DFT results

At the PBEsol+D3 level, SnKFI<sub>2</sub> (P2<sub>1</sub>/m) (under biaxial strain of -1.5% in the (001) plane) shows a calculated bandgap energy of 2.6 eV.

According to SOGGA, MgGe3S2Se2 (R-3m) (remark: doubtful) has an electron effective mass of 0.18 mₑ.

According to LDA, AgCuSr<sub>2</sub> (P4/mmm) has a calculated bandgap energy of 0.0 eV.

According to optPBE-vdW, CaAs<sub>2</sub>O<sub>6</sub> (C2/m) has a hole effective mass (harmonic mean over directions) of 2.183 mₑ, a Voigt–Reuss–Hill shear modulus of 25.83 GPa, a modulus of elasticity (Hill average) of 64.21 GPa, a Poisson's ratio ν<sub>H</sub> in the Hill approximation of 0.243 and a polycrystalline longitudinal sound velocity of 4.647 km s⁻¹.

At the mBEEF level, Zr2PdN (P63/mmc) shows a DOS within ~0.2 eV of E<sub>F</sub> of 0.782 states/eV per atom.

At the WC level, PdTl<sub>2</sub>Cl<sub>3</sub>Br (Amm2) shows a calculated bandgap energy of 0.8 eV.

According to PET-MAD-S 1.6 (machine-learned potential), Si<sub>6</sub>GeCSn<sub>4</sub> (C2) (under biaxial strain of -1.2% in the (001) plane) has an E<sub>strained</sub> − E<sub>unstrained</sub> of 2.450 meV atom⁻¹ and a mean in-plane stress (negative in compression) of -1.471 GPa.

At the HSE06 level, Al<sub>2</sub>InNi<sub>3</sub> (P4/mmm) (remark: without LO-TO splitting) shows a highest-frequency Γ mode without LO–TO splitting of 346 cm-1.

At the HSE06 level, OsK<sub>2</sub>O<sub>2</sub>Br<sub>2</sub>Cl<sub>2</sub> (Fmmm) shows a calculated bandgap energy of 3.3 eV.

According to PBEsol, Sn2Si2Ge3C (Cmm2) has a polycrystalline longitudinal sound velocity of 4.922 km s⁻¹, an isotropic aggregate V<sub>S</sub> of 2.613 km s⁻¹ and an elastic Debye temperature θ<sub>D</sub> of 314.5 K.

At the LDA level, ZnCdMg<sub>2</sub>O<sub>4</sub> (R3m) shows an electron effective mass of 0.26 mₑ.

At the LDA level, Ga<sub>3</sub>In<sub>2</sub>P<sub>3</sub>As<sub>2</sub> (R3m) (remark: doubtful: the gap is so narrow that the bands may be crossed or inverted) shows a calculated bandgap energy of 0.1 eV.

According to HSE06, Ca<sub>3</sub>STe<sub>2</sub> (P-3m1) has a calculated min. direct gap of 3.233 eV.

According to PET-OMAD-S (machine-learned potential), aluminum orthoniobate (F-43m) has a polycrystalline longitudinal sound velocity of 7.465 km s⁻¹, an isotropic aggregate V<sub>S</sub> of 2.979 km s⁻¹ and an elastic Debye temperature θ<sub>D</sub> of 349.7 K.

At the PBEsol level, Zn<sub>2</sub>BeHgS<sub>2</sub>Se<sub>2</sub> (P2) (remark: doubtful) shows a mean high-frequency relative permittivity of 7.512 and a static refractive index n(0) averaged over directions of 2.741.

According to r²SCAN+rVV10+SOC, AlAuSeS (Pma2) has an E<sub>form</sub> of -0.7 eV atom⁻¹.

At the r2SCAN level, ZnRu<sub>3</sub> (P-6m2) (under biaxial strain of +2% in the (10-10) plane) (remark: without LO-TO splitting) shows a highest-frequency Γ mode without LO–TO splitting of 258 cm-1.

At the EAM (force field) level, PdMg<sub>5</sub> (P4/mmm) (remark: doubtful: it relaxed to a cell whose proportions differ from the given one's by over 8%) shows a cell volume per atom of 21 A^3/atom.

At the r2SCAN level, ordered Sn<sub>0.6</sub>Si<sub>0.4</sub> (R3m) shows a cell volume per atom of 29 A^3/atom.

At the r2SCAN level, NaCuHgSnSSe3 (P1) shows a lowest zone-center optical phonon frequency (negative if imaginary) of 30.54 cm-1.

According to vdW-DF-cx, TiNbGaAl (Pmmm) has a DOS within ~0.2 eV of E<sub>F</sub> of 0.559 states/eV per atom and an average Fermi velocity of 4.790 10⁵ m/s.

At the HISS level, ZrCe<sub>2</sub>CaO<sub>6</sub> (R-3) shows a highest spin magnetic moment among all atomic sites of 0.933 Bohr magnetons.

According to HSE06, GaIn<sub>5</sub>P<sub>5</sub>As (Pmm2) (at the lattice parameters of In<sub>5</sub>GaP<sub>5</sub>Sb) has a calculated bandgap energy of 1.0 eV.

According to PET-OMat-S+D3(BJ) (machine-learned potential), AgNa<sub>2</sub>Cl<sub>3</sub> (Immm) has an E<sub>form</sub> of -1.6 eV atom⁻¹.